Relaxed structures from a DFT study of Se on As's site at the Ga core of the 30° Shockley partial in GaAs (F-43m)

They can include metastable forms and reference structures, such as a clean host or a free molecule. Learned potentials proposed many of the starting structures, and made any amorphous part.

The defect in the dipole's cell (As287Ga288Se, charge -1), relaxed in r2SCAN:
576
Lattice="21.4436 -19.6645 0.9696 20.3312 19.6645 -0.8532 0 0 16.0337" pbc="T T T"
As 12.493 9.402 -0.365
Ga 28.727 10.241 -0.279
As 17.192 6.128 -0.191
As 24.151 6.127 -0.151
Ga 19.511 6.939 -0.154
Ga 26.455 6.947 -0.201
As 19.49 9.395 -0.165
As 26.43 9.395 -0.204
Ga 14.825 10.212 -0.241
Ga 21.807 10.212 -0.155
As 14.851 12.679 -0.212
Ga 24.213 3.676 -0.099
As 21.814 12.666 -0.118
Ga 17.186 13.484 -0.134
Ga 24.128 13.491 -0.142
As 24.16 15.943 -0.065
Ga 15.155 0.39 0.035
As 17.246 15.942 -0.045
Ga 19.581 16.776 -0.015
As 12.893 -0.439 0.065
Ga 26.856 -2.857 0.237
Ga 12.953 -2.893 0.265
As 31.636 -3.591 0.4
Ga 10.732 -6.252 0.474
Ga 31.618 -6.077 0.496
As 10.718 -3.847 0.475
As 8.399 -6.995 0.608
Ga 6.134 -2.872 0.744
Ga 33.985 -2.814 0.863
As 6.214 -0.41 0.935
Ga 3.958 0.42 0.981
As 41.194 -0.424 1.109
Ga 38.92 0.421 1.174
As 4.228 2.876 1.215
As 34.139 -0.368 1.281
Ga 6.597 3.664 1.291
As 6.642 6.132 1.377
Ga 34.48 3.767 1.529
As 34.529 6.201 1.545
Ga 8.987 6.92 1.548
Ga 11.326 10.246 1.613
As 11.415 2.792 1.674
As 32.185 3.006 1.685
As 13.685 6.12 1.714
Ga 29.906 7.005 1.678
As 29.894 9.44 1.699
Ga 13.727 3.655 1.785
As 27.621 6.14 1.794
Ga 16.009 6.939 1.797
As 15.998 9.401 1.777
As 22.963 9.392 1.845
Ga 18.324 10.211 1.835
Ga 25.273 10.21 1.81
As 25.269 12.657 1.845
As 9.514 -0.613 1.945
As 18.431 2.855 1.899
As 25.379 2.858 1.91
Ga 20.739 3.67 1.914
Ga 27.672 3.686 1.855
As 20.679 6.124 1.858
Ga 22.989 6.94 1.853
As 18.34 12.669 1.873
Ga 20.663 13.489 1.895
As 23.22 -0.419 2.044
As 30.038 -0.406 1.958
Ga 11.703 0.356 2.048
Ga 18.576 0.404 2.046
Ga 25.516 0.406 2.008
As 20.71 15.944 1.98
Ga 23.032 16.779 1.963
As 16.289 -0.419 2.075
As 18.73 -16.783 2.216
Ga 21.049 -15.955 2.184
As 21.044 -3.685 2.185
Ga 16.401 -2.871 2.2
Ga 23.352 -2.87 2.188
As 21.11 -13.5 2.256
Ga 16.504 -12.66 2.317
Ga 23.434 -12.684 2.268
As 16.506 -10.214 2.335
As 23.453 -10.227 2.291
Ga 18.816 -9.401 2.291
Ga 25.778 -9.416 2.337
As 18.792 -6.951 2.27
As 25.768 -6.957 2.306
Ga 14.158 -6.15 2.338
Ga 21.102 -6.137 2.255
As 14.111 -3.702 2.275
As 28.048 -3.679 2.283
Ga 30.364 -2.82 2.325
Ga 28.091 -6.137 2.377
Ga 32.152 0.672 2.388
As 30.449 -10.262 2.479
Ga 11.882 -9.438 2.46
As 11.87 -7.006 2.479
As 32.79 -6.938 2.534
Ga 9.557 -2.964 2.463
Ga 7.243 -6.187 2.632
As 7.255 -3.753 2.7
Ga 35.13 -6.154 2.752
As 35.187 -3.692 2.838
Ga 37.544 -2.89 2.938
Ga 7.536 0.382 2.932
As 2.819 -0.42 2.974
Ga 0.544 0.42 3.035
As 37.777 -0.436 3.155
Ga 35.503 0.377 3.252
As 7.789 2.829 3.3
As 35.616 2.86 3.467
Ga 10.166 3.583 3.602
As 10.162 6.073 3.585
Ga 33.377 7.004 3.568
As 12.494 9.404 3.644
Ga 31.076 3.859 3.7
As 31.05 6.27 3.687
Ga 12.49 6.924 3.691
Ga 28.739 10.233 3.727
As 14.93 2.845 3.83
As 28.837 2.866 3.845
As 17.189 6.126 3.818
Ga 26.462 6.955 3.804
As 19.489 9.394 3.842
As 26.434 9.403 3.803
Ga 14.824 10.216 3.77
As 14.847 12.682 3.799
As 21.914 2.854 3.929
Ga 17.245 3.668 3.883
Ga 24.213 3.674 3.908
As 24.158 6.127 3.855
Ga 19.508 6.938 3.854
Ga 21.807 10.213 3.853
As 21.817 12.668 3.888
Ga 17.18 13.487 3.88
Ga 24.133 13.492 3.865
As 24.173 15.946 3.941
Ga 22.053 0.403 4.037
Ga 28.905 0.387 3.981
As 17.236 15.944 3.972
Ga 19.569 16.777 3.999
As 12.806 -0.443 4.111
As 19.761 -0.416 4.053
As 26.626 -0.42 4.055
Ga 15.094 0.394 4.057
As 22.186 -16.783 4.18
Ga 17.58 -15.956 4.238
Ga 24.524 -15.958 4.194
As 17.573 -3.688 4.206
As 24.53 -3.692 4.217
Ga 19.872 -2.868 4.177
As 17.644 -13.501 4.302
As 24.589 -13.5 4.273
Ga 19.957 -12.681 4.268
Ga 26.927 -12.695 4.34
As 19.97 -10.226 4.292
Ga 15.35 -9.402 4.35
Ga 22.287 -9.411 4.291
As 15.327 -6.957 4.333
As 22.268 -6.956 4.269
Ga 17.63 -6.137 4.274
Ga 24.587 -6.145 4.294
Ga 12.943 -2.891 4.277
Ga 26.843 -2.865 4.251
As 13.049 -10.23 4.441
As 26.953 -10.229 4.354
As 29.296 -6.937 4.406
As 31.654 -3.586 4.397
Ga 29.287 -9.415 4.458
Ga 10.7 -6.169 4.486
Ga 31.624 -6.072 4.498
As 10.664 -3.726 4.491
As 8.396 -6.992 4.616
Ga 6.162 -2.895 4.746
Ga 34.031 -2.849 4.848
As 6.31 -0.433 4.899
Ga 32.245 0.657 4.87
Ga 4.029 0.413 4.968
As 41.154 -0.423 5.137
Ga 38.872 0.418 5.206
As 4.242 2.873 5.218
As 34.364 -0.432 5.272
Ga 6.604 3.669 5.292
As 6.646 6.135 5.38
Ga 34.506 3.76 5.488
As 34.538 6.195 5.545
As 32.225 2.979 5.644
Ga 8.99 6.919 5.556
Ga 11.326 10.247 5.62
As 11.394 2.794 5.681
As 13.68 6.113 5.724
Ga 29.901 7.014 5.719
As 29.893 9.446 5.724
Ga 13.72 3.645 5.798
Ga 27.663 3.692 5.83
As 27.616 6.144 5.803
Ga 16.006 6.934 5.806
As 15.998 9.395 5.784
Ga 18.324 10.207 5.843
Ga 25.272 10.208 5.82
As 30.236 -0.349 5.949
As 18.435 2.856 5.907
As 25.372 2.858 5.919
Ga 20.742 3.671 5.923
As 20.68 6.124 5.865
Ga 22.991 6.939 5.859
As 22.962 9.391 5.852
As 18.344 12.664 5.877
As 25.266 12.654 5.856
Ga 20.666 13.487 5.901
Ga 18.59 0.405 6.038
Ga 25.48 0.406 6.044
As 20.718 15.943 5.981
Ga 23.039 16.782 5.966
As 16.306 -0.421 6.057
As 23.195 -0.422 6.068
Ga 11.589 0.359 6.088
As 18.717 -16.785 6.225
Ga 21.039 -15.955 6.194
As 21.04 -3.687 6.197
Ga 16.404 -2.872 6.201
Ga 23.347 -2.872 6.199
As 21.107 -13.5 6.265
Ga 16.508 -12.66 6.319
Ga 23.431 -12.681 6.277
As 16.507 -10.214 6.344
As 23.454 -10.223 6.299
Ga 18.816 -9.402 6.3
Ga 25.781 -9.411 6.346
As 18.791 -6.952 6.281
As 25.776 -6.95 6.314
Ga 14.161 -6.152 6.341
Ga 21.1 -6.138 6.265
As 14.115 -3.705 6.277
As 28.071 -3.661 6.286
Ga 30.391 -2.783 6.311
Ga 28.102 -6.124 6.381
As 30.45 -10.264 6.488
Ga 11.881 -9.437 6.454
As 11.871 -7.006 6.455
As 32.787 -6.937 6.542
Ga 7.24 -6.193 6.645
Ga 9.539 -2.971 6.559
As 7.241 -3.76 6.727
Ga 35.127 -6.156 6.769
As 35.176 -3.694 6.866
Ga 37.528 -2.881 6.955
As 9.572 -0.605 7.021
As 2.846 -0.418 6.954
Ga 0.57 0.419 7.017
Ga 7.396 0.395 6.964
As 37.703 -0.421 7.202
Ga 35.421 0.452 7.314
As 7.764 2.832 7.309
As 35.6 2.905 7.481
Ga 10.156 3.573 7.619
As 10.157 6.066 7.596
Ga 33.376 6.991 7.57
Ga 31.078 3.734 7.679
As 31.072 6.181 7.685
Ga 12.485 6.921 7.699
As 12.493 9.401 7.65
Ga 28.728 10.24 7.739
As 14.939 2.842 7.838
As 28.808 2.89 7.842
As 17.192 6.128 7.826
Ga 26.456 6.946 7.816
As 26.43 9.395 7.814
Ga 14.827 10.206 7.778
As 14.856 12.671 7.802
Ga 28.992 0.449 7.91
As 21.913 2.853 7.94
Ga 17.247 3.672 7.889
Ga 24.214 3.675 7.918
As 24.152 6.127 7.866
Ga 19.511 6.939 7.862
As 19.49 9.395 7.851
Ga 21.807 10.212 7.861
As 21.813 12.667 7.898
Ga 17.189 13.481 7.884
Ga 24.128 13.491 7.875
As 26.699 -0.409 8.033
As 17.252 15.938 7.967
As 24.159 15.943 7.951
Ga 19.585 16.775 8.003
As 12.893 -0.439 8.082
As 19.739 -0.417 8.07
Ga 15.155 0.39 8.052
Ga 22.032 0.401 8.056
As 22.192 -16.784 8.182
Ga 17.582 -15.952 8.248
Ga 24.529 -15.96 8.197
As 17.565 -3.688 8.217
As 24.539 -3.685 8.222
Ga 19.865 -2.868 8.187
Ga 26.854 -2.857 8.249
As 17.642 -13.498 8.311
As 24.591 -13.501 8.278
Ga 19.957 -12.679 8.277
Ga 26.929 -12.699 8.347
As 19.972 -10.225 8.3
Ga 22.289 -9.409 8.3
As 15.319 -6.961 8.343
As 22.273 -6.954 8.276
Ga 17.622 -6.138 8.284
Ga 24.592 -6.14 8.3
Ga 12.953 -2.892 8.282
As 13.038 -10.232 8.449
As 26.953 -10.232 8.362
Ga 15.342 -9.408 8.358
As 29.292 -6.938 8.414
As 31.636 -3.589 8.404
Ga 29.285 -9.415 8.464
Ga 10.731 -6.252 8.491
Ga 31.619 -6.076 8.506
As 10.717 -3.847 8.493
As 8.399 -6.995 8.626
Ga 6.133 -2.872 8.76
Ga 33.989 -2.828 8.856
As 6.213 -0.41 8.952
Ga 3.958 0.42 8.997
As 41.198 -0.426 9.131
Ga 38.923 0.416 9.178
As 4.228 2.876 9.232
As 34.156 -0.378 9.279
Ga 6.597 3.664 9.307
As 6.642 6.133 9.394
Ga 34.486 3.752 9.519
As 34.531 6.189 9.558
Ga 8.987 6.92 9.565
Ga 11.327 10.244 9.628
As 11.414 2.792 9.69
As 32.188 2.999 9.699
As 13.685 6.12 9.73
Ga 29.908 7.001 9.696
As 29.895 9.437 9.718
Ga 13.727 3.655 9.802
As 27.621 6.139 9.812
Ga 16.01 6.937 9.815
As 15.999 9.398 9.796
Ga 25.272 10.21 9.827
As 18.431 2.855 9.916
As 25.38 2.858 9.928
Ga 20.739 3.671 9.931
Ga 27.674 3.686 9.869
As 20.679 6.124 9.875
Ga 22.989 6.94 9.87
As 22.963 9.391 9.862
Ga 18.325 10.209 9.853
As 18.343 12.667 9.89
As 25.269 12.657 9.862
Ga 20.665 13.487 9.913
As 9.514 -0.613 9.962
As 30.042 -0.401 9.974
Ga 25.519 0.407 10.026
As 20.713 15.943 9.997
Ga 23.035 16.779 9.981
As 16.288 -0.419 10.092
As 23.222 -0.419 10.063
Ga 11.703 0.357 10.064
Ga 18.575 0.404 10.063
As 18.729 -16.787 10.227
Ga 21.048 -15.956 10.199
As 21.044 -3.685 10.202
Ga 16.4 -2.871 10.217
Ga 23.353 -2.87 10.205
As 21.11 -13.501 10.272
Ga 16.503 -12.664 10.329
Ga 23.434 -12.684 10.284
As 23.453 -10.227 10.308
Ga 18.815 -9.403 10.307
As 18.792 -6.953 10.287
As 25.768 -6.957 10.323
Ga 21.102 -6.138 10.272
As 14.11 -3.702 10.292
As 28.047 -3.679 10.298
Ga 30.36 -2.816 10.319
As 16.506 -10.218 10.351
Ga 25.779 -9.416 10.353
Ga 14.157 -6.15 10.355
Ga 28.093 -6.137 10.391
Ga 32.177 0.652 10.353
As 30.449 -10.262 10.495
Ga 11.882 -9.439 10.476
As 11.87 -7.007 10.497
As 32.791 -6.938 10.546
Ga 9.556 -2.964 10.48
Ga 7.242 -6.186 10.649
As 7.254 -3.753 10.716
Ga 35.135 -6.171 10.766
As 35.202 -3.699 10.832
Ga 7.536 0.382 10.948
Ga 37.562 -2.903 10.954
As 2.821 -0.421 10.993
Ga 0.548 0.421 11.052
As 37.793 -0.447 11.181
Ga 35.542 0.402 11.173
As 7.789 2.83 11.317
As 35.612 2.861 11.484
Ga 10.166 3.583 11.619
As 10.163 6.073 11.602
Ga 33.379 6.998 11.58
Ga 31.08 3.85 11.716
As 31.052 6.262 11.705
Ga 12.49 6.923 11.708
As 12.494 9.403 11.66
Ga 28.738 10.233 11.743
As 14.93 2.845 11.847
As 17.19 6.125 11.836
Ga 26.461 6.955 11.821
As 26.433 9.402 11.82
Ga 14.825 10.212 11.788
As 14.849 12.681 11.818
As 21.913 2.854 11.946
As 28.839 2.866 11.864
Ga 17.245 3.667 11.9
Ga 24.213 3.674 11.925
As 24.157 6.127 11.872
Ga 19.508 6.937 11.871
As 19.49 9.393 11.859
Ga 21.808 10.212 11.87
As 21.818 12.667 11.906
Ga 17.184 13.48 11.898
Ga 24.134 13.492 11.883
Ga 28.911 0.388 12.002
As 17.242 15.939 11.993
As 24.174 15.945 11.958
Ga 19.575 16.776 12.017
As 12.805 -0.443 12.127
As 19.76 -0.417 12.07
As 26.632 -0.42 12.075
Ga 15.094 0.394 12.074
Ga 22.052 0.403 12.054
As 22.187 -16.782 12.195
Ga 17.589 -15.961 12.25
Ga 24.526 -15.958 12.21
As 17.573 -3.689 12.223
As 24.532 -3.691 12.234
Ga 19.872 -2.868 12.194
As 17.641 -13.505 12.316
As 24.59 -13.5 12.29
Ga 19.957 -12.683 12.284
As 19.969 -10.228 12.309
Ga 22.287 -9.412 12.308
As 15.327 -6.959 12.349
As 22.269 -6.957 12.285
Ga 17.629 -6.139 12.29
Ga 24.588 -6.145 12.311
Ga 12.943 -2.891 12.294
Ga 26.846 -2.865 12.268
Ga 26.927 -12.695 12.356
As 26.953 -10.228 12.371
Ga 15.349 -9.404 12.365
As 29.295 -6.936 12.423
As 31.632 -3.588 12.413
As 13.05 -10.235 12.457
Ga 29.288 -9.416 12.474
Ga 10.7 -6.169 12.502
Ga 31.626 -6.087 12.515
As 10.664 -3.726 12.507
As 8.396 -6.992 12.632
Ga 34.017 -2.975 12.846
Ga 6.163 -2.895 12.763
Ga 32.21 0.672 12.837
As 6.312 -0.433 12.917
Ga 4.031 0.414 12.985
As 41.156 -0.423 13.156
Ga 38.88 0.432 13.226
As 4.243 2.873 13.235
Se 34.407 -0.445 13.29
Ga 6.605 3.669 13.309
As 6.646 6.136 13.397
Ga 34.503 3.763 13.505
As 34.539 6.196 13.562
Ga 8.991 6.919 13.573
Ga 11.327 10.244 13.638
As 11.394 2.794 13.698
As 32.23 2.972 13.673
As 13.68 6.113 13.741
Ga 29.9 7.014 13.734
As 29.892 9.446 13.739
Ga 13.72 3.645 13.815
Ga 27.663 3.692 13.849
As 27.616 6.144 13.82
Ga 16.006 6.933 13.823
As 15.998 9.395 13.802
Ga 25.272 10.208 13.836
As 18.435 2.855 13.924
As 25.372 2.859 13.935
Ga 20.742 3.67 13.939
As 20.68 6.124 13.882
Ga 22.991 6.939 13.876
As 22.962 9.39 13.87
Ga 18.325 10.205 13.861
As 18.345 12.663 13.897
As 25.266 12.654 13.873
Ga 20.668 13.487 13.919
As 30.249 -0.358 13.977
As 20.719 15.942 14
Ga 23.04 16.781 13.983
As 16.305 -0.422 14.074
As 23.195 -0.422 14.084
Ga 11.588 0.359 14.105
Ga 18.588 0.404 14.055
Ga 25.48 0.406 14.062
As 18.721 -16.777 14.244
Ga 21.047 -15.953 14.211
As 21.04 -3.687 14.213
Ga 16.404 -2.873 14.217
Ga 23.348 -2.872 14.217
As 21.108 -13.498 14.282
Ga 16.511 -12.661 14.335
Ga 23.433 -12.679 14.294
As 23.455 -10.222 14.316
Ga 18.816 -9.402 14.317
As 18.791 -6.952 14.298
As 25.777 -6.949 14.331
Ga 21.1 -6.139 14.282
As 14.115 -3.705 14.293
As 28.072 -3.66 14.305
As 16.507 -10.215 14.361
Ga 25.782 -9.411 14.363
Ga 14.161 -6.152 14.357
Ga 28.104 -6.125 14.401
Ga 30.393 -2.792 14.351
As 30.45 -10.263 14.505
Ga 11.881 -9.438 14.469
As 11.871 -7.007 14.47
As 32.786 -6.938 14.563
Ga 9.539 -2.971 14.576
Ga 7.24 -6.193 14.661
As 7.241 -3.76 14.745
Ga 35.124 -6.158 14.784
As 35.172 -3.682 14.896
Ga 37.531 -2.885 14.97
As 9.572 -0.605 15.038
As 2.848 -0.418 14.97
Ga 0.573 0.421 15.036
Ga 7.397 0.396 14.981
As 37.702 -0.421 15.212
As 7.765 2.833 15.327
Ga 35.463 0.505 15.458
As 35.603 2.944 15.51
Ga 10.156 3.573 15.636
As 10.157 6.067 15.614
Ga 33.374 6.993 15.589
Ga 31.074 3.738 15.708
As 31.07 6.184 15.699
Ga 12.486 6.922 15.717
Ga 28.994 0.448 15.939
As 14.939 2.842 15.855
As 28.807 2.889 15.86
Ga 17.247 3.672 15.906
As 26.699 -0.408 16.048
As 21.913 2.853 15.957
As 19.738 -0.417 16.086
Ga 22.03 0.4 16.072
As 22.193 -16.782 16.2
Ga 24.531 -15.959 16.214
As 17.565 -3.688 16.233
As 24.54 -3.684 16.239
Ga 19.865 -2.869 16.204
Ga 17.597 -15.94 16.271
As 17.645 -13.489 16.33
As 24.591 -13.501 16.295
Ga 19.961 -12.675 16.296
As 19.974 -10.222 16.318
Ga 22.291 -9.407 16.317
As 22.274 -6.952 16.293
Ga 17.622 -6.138 16.3
Ga 24.593 -6.139 16.318
Ga 26.93 -12.699 16.364
As 26.953 -10.232 16.379
Ga 15.343 -9.408 16.375
As 15.319 -6.961 16.36
As 29.292 -6.939 16.434
As 13.038 -10.231 16.464
Ga 29.285 -9.416 16.483
